Calculated properties

We ran MACE-MPA-0 (machine-learned potential) on Cd₂SSe (Pmn2₁) and found that its energy relative to the Cm order is 0.687 meV/atom.